Within r2SCAN, the (110) surface plane of NiCo2B (I-4) (11.8 Å thick) (remark: doubtful: the cells may differ in a second way, such as a distortion that only some of them made, so their differences needn't come from the stated change) is found to have a surface energy σ of 2.30 J/m2.
Bi3Ca3As2PSeS2 (P1) was studied in AM05, where its hole effective mass (harmonic mean over directions) equals 0.353 m_e.
A neutral O vacancy (next to 1 Fe) in LiSr4Fe3O12 (Im-3m) (40-atom cell) was studied in HSE06 (remark: doubtful), where its total spin moment per cell equals 20 μB.
Within PBEsol, Ca2YAu3 (Cmmm) is found to have a Debye temperature derived from elastic moduli of 202.0 K.